Computed values

| formula | space group | functional | shortest phase-matched harmonic [nm] | birefringence at 1064 nm | walk-off of the best phase-matched direction at 1064 nm [degrees] |
|---|---|---|---|---|---|
| Hf₃ZrO₈ | #121 | crystal optics for second-harmonic generation (r2SCAN's bands, shifted to HSE06's gap) | 295 | 0.103 | 2.8 |